compound, symmetry, case, functional, remark, result
ZrTiSn2, Pmn21, -, r²SCAN, -, N(E) within ~0.2 eV of EF 0.347 states/eV per atom
TiIrO4(010) slab, Cmmm, 6.5 Å thin film, GGA-PBEsol, -, N(E) within ~0.2 eV of EF 0.613 states/eV per atom
MoCo, -, "(101) surface slab, around 8 Å thick, {111} surface in the parent cubic setting, substitutional Ir on the outermost Co sites", r²SCAN+SOC, -, N(E) within ~0.2 eV of EF 0.949 states/eV per atom
ScAuGe(11-20) slab, P63mc, 6.5 Å thin film, GGA-PBE, -, N(E) within ~0.2 eV of EF 0.504 states/eV per atom
WGeSi, -, "(001) surface slab, ~12 Å thick ({110} of the parent tetragonal lattice), outermost Ge replaced by Ta", GGA-PBEsol, -, N(E) within ~0.2 eV of EF 0.447 states/eV per atom
indium metal, -, "(111) surface slab, thickness ≈ 9 Å, Ag substituted for the outermost In", GGA-PBE, -, N(E) within ~0.2 eV of EF 0.360 states/eV per atom
TiTaC2, R-3m, -, LDA, -, N(E) within ~0.2 eV of EF 0.295 states/eV per atom; average band velocity magnitude at EF 6.822 10⁵ m/s
HfVS4, P2/m, "2D slab, 1L", GGA-PBE, -, N(E) within ~0.2 eV of EF 0.465 states/eV per atom; spin polarization near the Fermi level 89.80 %; largest atomic spin magnetic moment 1.000 Bohr magnetons
Fe3MnPtNi, P4mm, -, GGA-PBEsol, doubtful, N(E) within ~0.2 eV of EF 0.865 states/eV per atom; spin polarization near the Fermi level -3.63 %; largest atomic spin magnetic moment 2.624 Bohr magnetons
GeSiCSn(11-20) slab, R3m, 5.7 Å thin film, GGA-PBE, -, N(E) within ~0.2 eV of EF 0.489 states/eV per atom
PtIrGeSi, Pmn21, -, GGA-PBE, -, N(E) within ~0.2 eV of EF 0.140 states/eV per atom
RuRh, R-3m, -, GGA-PBE, -, N(E) within ~0.2 eV of EF 1.062 states/eV per atom; average band velocity magnitude at EF 5.929 10⁵ m/s
PdNiAlBi(110) slab, Pmn21, 10.5 Å thin film, GGA-PBE, -, N(E) within ~0.2 eV of EF 0.446 states/eV per atom
MnCoPdNi, Pmm2, "(110) surface, 6.3 Å film", GGA-PBEsol, -, N(E) within ~0.2 eV of EF 0.956 states/eV per atom; spin polarization near the Fermi level -61.62 %; largest atomic spin magnetic moment 3.732 Bohr magnetons
Si2CGe(11-20) slab, R3m, 8.5 Å thin film, LDA, -, N(E) within ~0.2 eV of EF 0.201 states/eV per atom
MoSi2-type Hf2Cu(001) slab, -, 16.5 Å thin film, GGA-PBEsol, -, N(E) within ~0.2 eV of EF 1.359 states/eV per atom
NiFe(11-20) slab, R-3m, 8.7 Å thin film, GGA-PBE, -, N(E) within ~0.2 eV of EF 0.992 states/eV per atom; spin polarization near the Fermi level -64.75 %; largest atomic spin magnetic moment 3.089 Bohr magnetons
Si3C(11-20) slab, R3m, 6.6 Å thin film, LDA, -, N(E) within ~0.2 eV of EF 0.340 states/eV per atom
LiNiOS(11-20) slab, P3m1, 4.5 Å thin film, BLYP, -, N(E) within ~0.2 eV of EF 0.732 states/eV per atom
IrNi2Cu(110) slab, Pmmm, 8.4 Å thin film, GGA-PBE, -, N(E) within ~0.2 eV of EF 1.617 states/eV per atom
SrCo2As2(101) slab, I4/mmm, 3.8 Å thin film, r²SCAN, -, N(E) within ~0.2 eV of EF 0.625 states/eV per atom; spin polarization near the Fermi level -27.27 %; largest atomic spin magnetic moment 1.536 Bohr magnetons
MnFe3(010) slab, C2/m, 3.6 Å thin film, LDA, doubtful, N(E) within ~0.2 eV of EF 2.161 states/eV per atom
L10 NiCu, -, -, BLYP, doubtful, N(E) within ~0.2 eV of EF 1.244 states/eV per atom
YSc2N3, I4/mmm, -, AM05, -, N(E) within ~0.2 eV of EF 0.026 states/eV per atom